Task: estimate the r2SCAN+rVV10 result for Zn(IO3)2 (P3).
Answer: crystallographic density D_x 5.53 g/cm3, energy relative to the most stable decomposition products 15 meV atom⁻¹ and E_coh 3.08 eV/atom
Experiment gives Zn(IO3)2 (phase not stated) a density of 5.063 g/cm³ (278 K).

Q: What does r2SCAN+rVV10 give for CaLa2Te4 (calcium lanthanum telluride) (No. 122)?
A: The crystallographic density D_x is 6.13 g/cm3, the energy relative to the most stable decomposition products is 19 meV atom⁻¹ and the E_coh is 4.83 eV/atom.

Q: What does r2SCAN meta-GGA give for KBaAlF6 (potassium barium aluminum fluoride) (No. 186)?
A: The crystallographic density D_x is 4.15 g/cm3, the energy relative to the most stable decomposition products is -1 meV atom⁻¹ and the E_coh is 5.17 eV/atom.

Q: What does r2SCAN meta-GGA give for ThOs3Al2 intermetallic (No. 191)?
A: The crystallographic density D_x is 13.57 g/cm3, the energy relative to the most stable decomposition products is 105 meV atom⁻¹, the E_coh is 6.59 eV/atom and the Fermi-level density of states is 0.93 per eV per atom.

Task: estimate the r2SCAN meta-GGA result for Hf2TaN4 (hafnium tantalum nitride) (No. 12).
Answer: crystallographic density D_x 11.37 g/cm3, energy relative to the most stable decomposition products 13 meV atom⁻¹, E_coh 7.36 eV/atom and Fermi-level density of states 0.15 per eV per atom

Task: estimate the r2SCAN+rVV10 result for Hg3TaF6 (mercury tantalum fluoride) (No. 162).
Answer: crystallographic density D_x 9.08 g/cm3, E_coh 4.02 eV/atom and Fermi-level density of states 0.08 per eV per atom

Q: What does r2SCAN+U give for Li2CuFeF6 (lithium copper iron fluoride) (No. 1)?
A: The crystallographic density D_x is 3.90 g/cm3.

Task: estimate the r2SCAN meta-GGA result for Li4La3Cu intermetallic (No. 123).
Answer: crystallographic density D_x 4.32 g/cm3, energy relative to the most stable decomposition products 118 meV atom⁻¹, E_coh 2.67 eV/atom and Fermi-level density of states 0.63 per eV per atom

Task: estimate the r2SCAN meta-GGA result for YScB4 (yttrium scandium boride) (No. 191).
Answer: crystallographic density D_x 4.43 g/cm3, energy relative to the most stable decomposition products 14 meV atom⁻¹, E_coh 6.24 eV/atom and Fermi-level density of states 0.29 per eV per atom

Task: estimate the r2SCAN meta-GGA result for UTiV2O10 (uranium titanium vanadium oxide) (No. 15).
Answer: crystallographic density D_x 5.26 g/cm3, energy relative to the most stable decomposition products -6 meV atom⁻¹ and E_coh 6.33 eV/atom

Task: estimate the r2SCAN+rVV10 result for Ba4P2O (No. 107).
Answer: crystallographic density D_x 4.76 g/cm3, energy relative to the most stable decomposition products 9 meV atom⁻¹ and E_coh 4.41 eV/atom

Q: What does r2SCAN+rVV10 give for Pb4SeBr6 (No. 44)?
A: The crystallographic density D_x is 6.84 g/cm3, the energy relative to the most stable decomposition products is 28 meV atom⁻¹ and the E_coh is 3.14 eV/atom.
Experiment gives Pb4SeBr6 (Imm2) a density of 6.84 g/cm³ (orthorhombic, experimental, not from X-rays).

Q: What does r2SCAN+rVV10 give for KIrAs (potassium iridium arsenide) (No. 129)?
A: The crystallographic density D_x is 6.08 g/cm3, the energy relative to the most stable decomposition products is 29 meV atom⁻¹, the E_coh is 4.29 eV/atom and the Fermi-level density of states is 0.52 per eV per atom.

Q: What does r2SCAN+rVV10 give for RaSrSb (radium strontium antimonide) (No. 129)?
A: The crystallographic density D_x is 5.72 g/cm3, the energy relative to the most stable decomposition products is 56 meV atom⁻¹, the E_coh is 3.13 eV/atom and the Fermi-level density of states is 0.10 per eV per atom.

Q: What does r2SCAN+rVV10 give for Ca3Cu2Al2As4 (calcium copper aluminum arsenide) (No. 166)?
A: The crystallographic density D_x is 4.26 g/cm3 and the E_coh is 4.03 eV/atom.

Task: estimate the r2SCAN+rVV10 result for Mg2AlC (magnesium aluminum carbide) (No. 166) (NSP calculation).
Answer: crystallographic density D_x 2.26 g/cm3, E_coh 3.85 eV/atom and Fermi-level density of states 0.161 per eV per atom